compound, case, theory, remark, result
a-InGaZnO (In:Ga:Zn = 1:3:6), "O atom (neighbours Ga at 1.90 Å (which has 4 O), Zn at 1.97 Å (4 O), Zn at 2.03 Å (3 O), In at 2.17 Å (5 O); 2.61 Å from the defect) at an O vacancy (charge 0; the missing O was bonded to 1 Ga and 3 Zn; nearest metals Ga at 1.6 Å, Zn at 1.7 Å, Zn at 1.8 Å, Zn at 2.7 Å and Zn at 3.0 Å)", LAK on r2SCAN geometries, such values missed their lab check; a learned potential made the glass, ¹⁷O quadrupole coupling C_Q (eQV_zz/h) 2.04 MHz; quadrupole asymmetry parameter η 0.14
amorphous In-Ga-Zn oxide (In:Ga:Zn = 3:2:1), "O atom (bonded to 2 In and 1 Ga; 3.64 Å from the defect) at interstitial H (charge +1; as a hydroxyl; nearest metals Zn at 2.3 Å, In at 2.4 Å, In at 2.6 Å, In at 2.7 Å and In at 3.5 Å)", DFT-r2SCAN, such values missed their lab check; a learned potential made the glass, ¹⁷O quadrupole coupling C_Q (eQV_zz/h) 5.79 MHz; quadrupole asymmetry parameter η 0.37
a-GaZnO (Ga:Zn = 1:1), "O atom (bonded to 1 Ga and 2 Zn; 2.89 Å from the defect) at interstitial H (charge +1; as a hydroxyl; nearest metals Zn at 2.4 Å, Zn at 2.4 Å, Zn at 2.6 Å, Ga at 2.7 Å and Zn at 2.7 Å)", HSE06 on r2SCAN geometries, such values missed their lab check; a learned potential made the glass; includes a lasting rearrangement of the glass, ¹⁷O quadrupole coupling C_Q (eQV_zz/h) 5.35 MHz
amorphous In-Ga-Zn oxide (In:Ga:Zn = 1:4:1), "O atom (bonded to 1 Ga and 2 Zn at 1.83 to 1.97 Å), defect-free, quenched sample 8", LAK on r2SCAN geometries, "such values missed their lab check; a learned potential made the glass; the sign means little, as η is near 1", ¹⁷O quadrupole coupling C_Q (eQV_zz/h) 4.81 MHz
a-InZnO (In:Zn = 2:1), "O atom (bonded to 2 In and 2 Zn at 1.89 to 2.48 Å), quenched structure 3, no defects", LAK on r2SCAN geometries, such values missed their lab check; a learned potential made the glass, ¹⁷O quadrupole coupling C_Q (eQV_zz/h) 1.71 MHz
a-GaZnO (Ga:Zn = 5:1), "O atom (bonded to 3 Ga; 2.84 Å from the defect) at an O vacancy (charge +2; the missing O was bonded to 2 Ga and 1 Zn; nearest metals Ga at 2.1 Å, Ga at 2.5 Å, Zn at 2.6 Å, Ga at 2.9 Å and Ga at 3.3 Å)", DFT-r2SCAN, such values missed their lab check; a learned potential made the glass; includes a lasting rearrangement of the glass, ¹⁷O quadrupole coupling C_Q (eQV_zz/h) 6.38 MHz; quadrupole asymmetry parameter η 0.09
a-InGaO (In:Ga = 2:1), "O atom (bonded to 3 In and 1 Ga; 3.21 Å from the defect) at interstitial H (charge +1; as a hydroxyl; nearest metals In at 2.5 Å, In at 2.6 Å, In at 2.8 Å, Ga at 2.8 Å and In at 3.1 Å)", LAK on r2SCAN geometries, such values missed their lab check; a learned potential made the glass, ¹⁷O quadrupole coupling C_Q (eQV_zz/h) 1.87 MHz
In2O3 (amorphous), "O atom (bonded to 3 In; 2.44 Å from the defect) at an O vacancy (charge +2; the missing O was bonded to 3 In; nearest metals In at 2.1 Å, In at 2.2 Å, In at 2.4 Å, In at 2.8 Å and In at 3.3 Å)", DFT-r2SCAN, such values missed their lab check; a learned potential made the glass, ¹⁷O quadrupole coupling C_Q (eQV_zz/h) 5.74 MHz; quadrupole asymmetry parameter η 0.12
amorphous In-Ga-Zn oxide (In:Ga:Zn = 1:2:1), "O atom (bonded to 1 In, 1 Ga and 1 Zn; 2.81 Å from the defect) at an O vacancy (charge 0; the missing O was bonded to 2 Ga and 1 Zn; nearest metals Ga at 1.6 Å, Ga at 1.9 Å, Zn at 2.6 Å, Ga at 3.0 Å and Ga at 3.1 Å)", LAK on r2SCAN geometries, such values missed their lab check; a learned potential made the glass, ¹⁷O quadrupole coupling C_Q (eQV_zz/h) 4.65 MHz
amorphous In-Zn oxide (In:Zn = 1:1), "O atom (bonded to 3 In and 1 Zn; to 2 In and 1 Zn without the defect; 3.54 Å from the defect) at an O vacancy holding one H (charge -1; as H on metal; the missing O was bonded to 1 In and 3 Zn; nearest metals Zn at 2.2 Å, Zn at 2.2 Å, Zn at 2.2 Å, In at 2.3 Å and Zn at 2.7 Å)", LAK on r2SCAN geometries, "such values missed their lab check; a learned potential made the glass; it may ionize in a larger cell; metals trap two of the electrons, and in HSE06 such forms are almost never as stable as charge +1", ¹⁷O quadrupole coupling C_Q (eQV_zz/h) 2.37 MHz
a-InZnO (In:Zn = 1:5), "O atom (bonded to 1 In and 3 Zn; 3.71 Å from the defect) at interstitial H (charge -1; as H on metal; nearest metals Zn at 1.6 Å, Zn at 1.7 Å, Zn at 2.9 Å, Zn at 3.2 Å and Zn at 3.2 Å)", HSE06 on r2SCAN geometries, such values missed their lab check; a learned potential made the glass; usually not the lowest form at this charge; includes a lasting rearrangement of the glass, ¹⁷O quadrupole coupling C_Q (eQV_zz/h) 2.50 MHz
a-GaZnO (Ga:Zn = 2:1), "O atom (bonded to 2 Ga and 1 Zn; 3.72 Å from the defect) at interstitial H (charge -1; as a hydroxyl; nearest metals Ga at 2.4 Å, Zn at 2.6 Å, Zn at 2.7 Å, Zn at 3.1 Å and Ga at 3.2 Å)", LAK on r2SCAN geometries, such values missed their lab check; a learned potential made the glass; metals trap two of the electrons, ¹⁷O quadrupole coupling C_Q (eQV_zz/h) 4.85 MHz
a-InGaZnO4 (cooling rate 3 K/ps), "O atom (neighbours Ga at 1.80 Å (which has 4 O), Zn at 1.96 Å (4 O), Zn at 1.99 Å (5 O); 3.98 Å from the defect) at an O vacancy holding one H (charge -1; as H on metal; the missing O was bonded to 2 In and 2 Zn; nearest metals In at 1.7 Å, Zn at 1.9 Å, In at 2.1 Å, Zn at 2.4 Å and Ga at 3.4 Å)", LAK on r2SCAN geometries, "such values missed their lab check; a learned potential made the glass; it may ionize in a larger cell; metals trap two of the electrons, and in HSE06 such forms are almost never as stable as charge +1", ¹⁷O quadrupole coupling C_Q (eQV_zz/h) -4.34 MHz; quadrupole asymmetry parameter η 0.83
a-InGaZnO (In:Ga:Zn = 2:3:1), "O atom (bonded to 1 In and 2 Ga; 3.31 Å from the defect) (the higher in coupling of 2 such) at interstitial H (charge -1; as a hydroxyl; nearest metals Ga at 2.4 Å, Ga at 2.5 Å, In at 2.6 Å, Ga at 2.8 Å and In at 3.2 Å)", HSE06 on r2SCAN geometries, "such values missed their lab check; a learned potential made the glass; the structure isn't a minimum in HSE06; metals trap two of the electrons, and in HSE06 such forms are almost never as stable as charge +1", ¹⁷O quadrupole coupling C_Q (eQV_zz/h) 6.74 MHz
a-InGaO (In:Ga = 3:1), "O atom (bonded to 3 In; 3.21 Å from the defect) at an O vacancy (charge 0; the missing O was bonded to 3 In and 1 Ga; nearest metals In at 1.7 Å, In at 2.0 Å, Ga at 2.4 Å, In at 2.7 Å and In at 3.6 Å)", DFT-r2SCAN, such values missed their lab check; a learned potential made the glass, ¹⁷O quadrupole coupling C_Q (eQV_zz/h) 5.02 MHz; quadrupole asymmetry parameter η 0.72
a-InGaO (In:Ga = 1:2), "O atom (bonded to 3 Ga at 1.84 to 1.90 Å), quenched structure 7, no defects", LAK on r2SCAN geometries, such values missed their lab check; a learned potential made the glass, ¹⁷O quadrupole coupling C_Q (eQV_zz/h) 5.76 MHz